Computed values

Crystal & Case & Method & Remark & Result \\
\hline
amorphous SiO2 with an areal fluorine density of 4.1 atoms/nm² & etch step (*O)2SiF2 + CF3(g) → (*O)SiF2(CF3) + *O• (CF3• breaking the Si-O back bond, from the Si side), 1.45 nm² cell, site where one silicon atom initially has bonds of 1.56 and 1.58 Å to fluorine and 1.60 and 1.61 Å to oxygen and loses the 1.61 Å bond & HSE06-D3(BJ)//r²SCAN+rVV10 with a ωB97M-V cluster correction & r2SCAN+rVV10 missed its lab check on barriers; a lower path may exist; one patch of a glass that a learned potential made; one site of one small amorphous model; semilocal DFT tends to lower or remove radicals' barriers; the surface is metastable, as it has a lower form & activation barrier (from the adsorbed state) 2.77 eV; transition-state energy (relative to the separated reactants) 2.65 eV; reverse barrier 0.15 eV; overall barrier (largest rise from any state to a later one) 2.77 eV \\
Si(001)-(2×1) with SB steps having rebonded edges and H passivation away from the reaction site & reaction Br* + H* → HBr(g) (recombinative desorption) at two neighbouring rebonded atoms at a step's foot (Si-Br and Si-H), surface cell area 4.73 nm² & RPBE//r²SCAN+rVV10 & r2SCAN+rVV10 missed its lab check on barriers; no saddle was found & activation barrier 2.82 eV \\